Simulation summary

| compound | symmetry | case | functional | result |
|---|---|---|---|---|
| MgFeClBr<sub>3</sub> | - | nanosheet, uniaxial strain of +4% in the sheet plane, transverse to the shortest primitive vector | r²SCAN | max. atomic spin moment m<sub>s</sub> 3.568 μ_B |
| CdMn<sub>6</sub>CrO<sub>12</sub> | R-3 | - | PBE+U | max. atomic spin moment m<sub>s</sub> 3.990 μ_B |
| Sb<sub>2</sub>RuFeO<sub>6</sub> | C2/m | - | HSE03 | max. atomic spin moment m<sub>s</sub> 4.001 μ_B |
| CoCl2 | - | sheet, -0.75% uniaxial strain along a shortest lattice vector | PW91 | max. atomic spin moment m<sub>s</sub> 2.511 μ_B; strain energy E<sub>s</sub> 0.191 meV per atom; uniaxial stress (tension positive) -0.230 N/m |
| MgFeSiO4 | Pnma | - | r²SCAN | max. atomic spin moment m<sub>s</sub> 3.650 μ_B |
| chromium(III) oxychloride (CrOCl) | - | nanosheet, +1.6% in-plane biaxial strain | LDA (VWN) | max. atomic spin moment m<sub>s</sub> 2.608 μ_B |
| Rb<sub>2</sub>CrVF<sub>10</sub> | Pmc2<sub>1</sub> | - | r²SCAN | max. atomic spin moment m<sub>s</sub> 2.050 μ_B |
| Li<sub>5</sub>FeTi<sub>6</sub>O<sub>16</sub> | Pm | - | r²SCAN | max. atomic spin moment m<sub>s</sub> 4.040 μ_B |